DFT results

bare Ru(0001) versus hydroxylated wurtzite ZnO(0001), with 5.6 bridging OH per nm², initial uptake of bis(ethylcyclopentadienyl)ruthenium with no inhibitor, precursor at 10 Pa by transition-state theory on r²SCAN+rVV10 (no better than guessing on published processes) (remark: this method missed its lab check on sticking probabilities; first steps on ideal surfaces, not a film's selectivity; the limits are for a further step that takes 1 s or no time; this approach missed its lab check on selectivity; uptake on Ru(0001) may be too high; uptake on ZnO may be too high) -> log10 uptake-rate ratio, Ru(0001) over ZnO, at 250 °C (lower bound) 9.2, log10 uptake-rate ratio, Ru(0001) over ZnO, at 350 °C (lower bound) 8.5, upper bound of log_10(r_Ru(0001)/r_ZnO), r = uptake rate, at 250 °C 11.3, upper bound of log_10(r_Ru(0001)/r_ZnO), r = uptake rate, at 350 °C 11.3